## M-carbon (C) (C2/m, monoclinic)
r2SCAN results
C–neighbour distance averaged over the 4 closest atoms: 1.548 Å

## ordered Sn0.5Si2.5C (Cm, monoclinic)
r2SCAN results
C–neighbour distance averaged over the 4 closest atoms: 1.884 Å